Calculated properties

Calculations on TiC (P63/mmc) (at 2 GPa) with r²SCAN yield a lattice parameter a of 3.034 Å, a unit cell dimension c of 5.354 Å, a mass density of 4.659 g cm⁻³, a mean NN distance of 2.205 Å, a shortest C–X distance (X in the first shell) of 2.205 Å and a maximum first-shell bond length around carbon of 2.205 Å. When TiC (Fm-3m) at ambient pressure is measured, the density is 4.92 g/cm³ (298 K). When TiC (hexagonal martensite, P63/mmc) at ambient pressure is measured, a = 3.06 Å (deformation-induced martensite). With r²SCAN, we obtain for LiMgFeO3 (Imm2) (-1.5% uniaxial strain along [001]) a lattice parameter a of 2.960 Å, a cell parameter along the b axis of 4.090 Å, a unit cell dimension c of 8.787 Å, a mass density of 4.218 g cm⁻³, a mean NN distance of 2.037 Å and a shortest O–X distance (X in the first shell) of 2.020 Å.